{"compound": "Cr₃Si", "space_group": "Pm3̄n", "system": "randomly placed Cr vacancies, 6.2 per 100 lattice sites, i.e. 8% of the Cr sublattice, ferromagnetic initialization", "method": "DFT (PBEsol)", "remark": "from only one cell", "typical nearest-neighbour Si–Si separation [angstrom]": 3.74, "typical interatomic distance from silicon to the closest chromium atom [angstrom]": 2.42, "typical nearest-neighbour Cr–Cr separation [angstrom]": 2.22}